Simulation summary

With DFT (r2SCAN), we obtain for monoclinic CrNbO6Sr2 (C2/m) (spins antiparallel between neighbouring (001) planes) (remark: doubtful: it includes the strain energy of another functional's geometry) an energy relative to the FM-initialized state of -16.87 meV per Cr atom.
With hybrid DFT (HSE06), we obtain for V4C2GaSn (P-6m2) a lowest zone-center optical phonon frequency (negative if imaginary) of 89.50 cm^-1.
Calculations on monoclinic BaF6Se (C2) with DFT (PBEsol) yield a directionally averaged hole effective mass (harmonic mean) of 2.176 m0 and a median optical transition energy E_med of 8.664 eV.
With optB88-vdW, we obtain for monoclinic Hf2NiPdSi4 (Pm) a density of states within about 0.2 eV of the Fermi energy of 0.514 states/eV per atom.
With DFT (r2SCAN), we obtain for monoclinic BeCd3S2Te2 (Pm) ((001) biaxial strain, ε = -0.75%) an average volume per atom of 27 Å³ per atom.
With DFT (r2SCAN), we obtain for monoclinic Ca2MoO5 (C2) ((001) biaxial strain, ε = -1.5%) an average volume per atom of 15 Å³ per atom.
With DFT (r2SCAN), we obtain for rhombohedral S2Se2Sn5Te (R3m) ((10-10) biaxial strain, ε = +1.6%) an E_strain of 2.180 meV atom⁻¹ and a ⟨σ∥⟩ (tension positive) of 0.788 GPa.
Calculations on orthorhombic Ba3Co (Cmmm) with DFT (r2SCAN) yield a density of states within about 0.2 eV of the Fermi energy of 0.940 states/eV per atom and an average vF of 2.763 10⁵ m/s.
Calculations on tetragonal Pd2Ti (I4/mmm) (under 20 GPa) with SCAN yield a theoretical band gap Eg of 0.0 eV.
Calculations on tetragonal GePbPt5 (P4/mmm) with DFT-LDA (remark: without LO-TO splitting) yield a highest optical phonon frequency at Γ of 256 cm^-1.
Calculations on full-Heusler ZrCo2Ga (Fm-3m) (-2% biaxial strain in the (001) plane) with DFT-LDA (remark: doubtful) yield an E_strain of 1.310 meV atom⁻¹ and a ⟨σ∥⟩ (tension positive) of 0.585 GPa.
With r2SCAN-L, we obtain for tetragonal GaPt2Pu2 (P4/mbm) (remark: not the ground state) a theoretical band gap Eg of 0.0 eV.
With r2SCAN+D3(BJ), we obtain for monoclinic C4H4O2 (P21) (under 1 GPa) an electron band mass of 1.67 m0.
With DFT (r2SCAN), we obtain for orthorhombic LaP4ScY2 (Imma) (-2.25% biaxial strain in (001), no Poisson relaxation) an E_strain of 15.95 meV atom⁻¹ and a ⟨σ∥⟩ (tension positive) of -5.114 GPa.
With DFT (r2SCAN), we obtain for tetragonal bismuth oxytelluride (I4/mmm) ((100) biaxial strain, ε = +2.4%) a density of states within about 0.2 eV of the Fermi energy of 0.045 states/eV per atom, an E_strain of 8.799 meV atom⁻¹ and a ⟨σ∥⟩ (tension positive) of 2.922 GPa.
With rev-vdW-DF2, we obtain for hexagonal molybdenum ditelluride (P-6m2) (under 2 GPa) (remark: doubtful: two programs disagree under rev-vdW-DF2) a directionally averaged hole effective mass (harmonic mean) of 2.177 m0.
Calculations on SnSi5C2 (Pmm2) (+5.4% shear strain between [010] and [100]) with sX-LDA yield a theoretical band gap Eg of 0.0 eV.
With DFT (PBEsol), we obtain for orthorhombic Au4Ge2MnNiS8 (Amm2) a formation energy from the elements of -0.1 eV per atom.
With PET-OMat-S (machine-learned potential), we obtain for C4H12Cl2CoN20 (P4nc) (at 8 GPa) (remark: without LO-TO splitting) a highest optical phonon frequency at Γ of 3500 cm^-1.
Calculations on rhombohedral Ga5In2P7 (R3m) (uniaxially strained by +4.5% along [0001]) with DFT (r2SCAN) yield an avg. transverse strain εT of -0.772 %.
Calculations on cubic NbNi (Pm-3m) with OFR2 yield a theoretical band gap Eg of 0.0 eV.
Calculations on rhombohedral Bi2PS (R-3m) with N12 yield a formation energy from the elements of 0.0 eV per atom.
With hybrid DFT (HSE06), we obtain for monoclinic NiP3Si2 (Cm) (chemically ordered, Cm) (remark: doubtful: it includes the strain energy of another functional's geometry) a formation energy from the elements of -0.2 eV per atom.
Calculations on tetragonal AlMn2Pb (P4/mmm) (fixed Mn2GaAl cell) with hybrid DFT (HSE06) yield a theoretical band gap Eg of 0.0 eV.
Calculations on trigonal HgS4Zn3 (P3m1) ((0001) biaxial strain, ε = -2%) with Stillinger-Weber (force field) yield an average volume per atom of 21 Å³ per atom.
Calculations on orthorhombic O15SrV10 (Cmce) (uniaxially strained by +2% along [010]) with MACE-MPA-0 (machine-learned potential) (remark: without LO-TO splitting) yield a highest optical phonon frequency at Γ of 532 cm^-1.
With hybrid DFT (HSE06), we obtain for tetragonal AgMnPSr (P4/nmm) a theoretical band gap Eg of 0.0 eV.
With hybrid DFT (HSE06), we obtain for cubic Cs6F2O8STe (F-43m) ((111) biaxial strain, ε = +3%) a theoretical band gap Eg of 4.1 eV.
Calculations on LaPtIn4Ga2 (P4/mmm) (+3% biaxial strain in the (001) plane, other dimensions held) with DFT (r2SCAN) yield an average nearest-neighbor distance of 2.810 angstrom, a smallest first-neighbour distance of gallium of 2.426 angstrom and a maximum first-shell bond length around gallium of 2.426 angstrom.
With HISS, we obtain for monoclinic Al15La3O37Zr5 (Cc) (fixed La3Al15Ti5O37 cell) (remark: doubtful: the cells may differ in a second way, such as a distortion that only some of them made, so their differences needn't come from the stated change) a theoretical band gap Eg of 6.2 eV.
Calculations on monoclinic Al2Cu3Ni2Pt3 (Pm) with MACE-MPA-0 (machine-learned potential) yield a formation energy from the elements of -0.3 eV per atom.
Calculations on CsK2AsO4 (I-42m) with DFT (PBEsol) yield an electron band mass of 0.43 m0.